r2SCAN meta-GGA predicts that a sheet of TaTe2 (+3% biaxial strain in its plane) (remark: without LO-TO splitting) has a highest phonon wavenumber at q = 0 (without LO–TO splitting) of 193 cm^-1.
SevenNet-l3i5 (machine-learned potential) gives NaLiTa2O6 (space group R3) (remark: without LO-TO splitting) a highest phonon wavenumber at q = 0 (without LO–TO splitting) of 904 cm^-1.
MACE-MPA-0 (machine-learned potential) predicts that a 2D slab of niobium diselenide (+1.5% in-plane biaxial strain) (remark: without LO-TO splitting) has a highest phonon wavenumber at q = 0 (without LO–TO splitting) of 287 cm^-1.
PET-OMat-S (machine-learned potential) gives NbCrN2 (space group P3m1) (remark: without LO-TO splitting) a highest phonon wavenumber at q = 0 (without LO–TO splitting) of 557 cm^-1.
PBE+D3 gives rhombohedral InGaS₂ (space group #160) (remark: without LO-TO splitting) a highest phonon wavenumber at q = 0 (without LO–TO splitting) of 322 cm^-1.
DFT-LDA predicts that 1T-titanium ditelluride (remark: without LO-TO splitting) has a highest phonon wavenumber at q = 0 (without LO–TO splitting) of 277 cm^-1.
SevenNet-0 (machine-learned potential) predicts that rhombohedral B₂NP (space group #160) (remark: without LO-TO splitting) has a highest phonon wavenumber at q = 0 (without LO–TO splitting) of 936 cm^-1.
DFT (PBEsol) gives tetragonal ScAlN₂ (space group #123) ((110) plane strained biaxially by -1.6%) (remark: without LO-TO splitting) a highest phonon wavenumber at q = 0 (without LO–TO splitting) of 669 cm^-1.
DFT-LDA predicts that trigonal Sn₂Ge₅Si₅ (space group #156) (remark: without LO-TO splitting) has a highest phonon wavenumber at q = 0 (without LO–TO splitting) of 475 cm^-1.
DFT (PBE) gives Sr2NBr (space group R-3m) (remark: without LO-TO splitting) a highest phonon wavenumber at q = 0 (without LO–TO splitting) of 359 cm^-1.
PET-OMat-S (machine-learned potential) predicts that NiAsSe (space group Immm) (remark: doubtful: it relaxed to a cell whose proportions differ from the given one's by over 8%; without LO-TO splitting) has a highest phonon wavenumber at q = 0 (without LO–TO splitting) of 312 cm^-1.
optB86b-vdW gives antiperovskite Ca₃SnO (space group #221) (remark: without LO-TO splitting) a highest phonon wavenumber at q = 0 (without LO–TO splitting) of 304 cm^-1.